Q: What does r2SCAN give for CuNdRh (Pnma, #62)?
A: The shear modulus is 30 GPa and the Young's modulus is 82 GPa.

Q: What does r2SCAN give for Dy₂O₇V₂ (Fd-3m, #227) (remark: 4f levels left out)?
A: The calculated band gap is 0.00 eV.